DFT (r2SCAN) gives LiCoS₂ in P3̄m1, no. 164 a ΔEf of -0.89 eV/atom. DFT-PBE predicts that CsFeSe₂ in Immm, no. 71 has a ΔEf of -0.79 eV/atom. r2SCAN+rVV10 gives cadmium carbodiimide in R3, no. 146 a ΔEf of 0.12 eV/atom. DFT (r2SCAN) predicts that Bi2SiO5 in Aem2 has a ΔEf of -1.97 eV/atom. DFT (r2SCAN) gives Li4Mn2P3 in C222 a ΔEf of -0.73 eV/atom. r2SCAN+U gives Co₃Cr₂F₁₅ in C2/c, no. 15 a ΔEf of -2.50 eV/atom. DFT (r2SCAN) gives Gd2NiSi2 in C2/m a ΔEf of -0.81 eV/atom. hybrid DFT (HSE06) gives GaAlN2 in Pna21 a ΔEf of -1.03 eV/atom. r2SCAN+rVV10 gives Na₂LiBiF₆ in Pmn2₁, no. 31 a ΔEf of -2.86 eV/atom. r2SCANh predicts that Na2LiScO2(N3)2 in C2/m has a ΔEf of -1.10 eV/atom. r2SCAN+rVV10 predicts that RhSbSe₂S in Pnma, no. 62 has a ΔEf of -0.46 eV/atom. vdW-DF3-opt2 gives Ir3SBr7 in P3m1 a ΔEf of -0.26 eV/atom. vdW-DF3-opt2 gives Li3ScTiS5 in Cm a ΔEf of -1.61 eV/atom. DFT (r2SCAN) predicts that V₂F₅ in C2/c, no. 15 has a ΔEf of -3.14 eV/atom. hybrid DFT (HSE06) gives caesium tellurite in P321, no. 150 a ΔEf of -1.46 eV/atom. DFT (r2SCAN) gives In₂TiBr₆ in P4/mnc, no. 128 a ΔEf of -1.11 eV/atom. DFT (r2SCAN) predicts that Cs₃Hf₂F₁₁ in I4/mmm, no. 139 has a ΔEf of -3.75 eV/atom. r2SCAN+rVV10 predicts that Zr2ICl5 in Amm2 has a ΔEf of -1.94 eV/atom. DFT (r2SCAN) gives Y₂BeO₄ in Pnma, no. 62 a ΔEf of -3.59 eV/atom. DFT-PBE gives TlHgF₃ in Pm3̄m, no. 221 a ΔEf of -1.53 eV/atom. DFT-PBE gives TiCoGa in P6̄2m, no. 189 a ΔEf of -0.50 eV/atom. r2SCAN+rVV10 gives Bi₃O₄Br in P4/mmm, no. 123 a ΔEf of -1.35 eV/atom. Experimentally, Sn (grey, Fd-3m) has a formation enthalpy of -2.1 kJ/mol (relative to white Sn). DFT (r2SCAN) gives elemental tin in Pmma, no. 51 (spin-unpolarized) a ΔEf of 0.13 eV/atom. DFT-PBE predicts that Ca₂La₂S₅ in C2/m, no. 12 has a ΔEf of -2.10 eV/atom.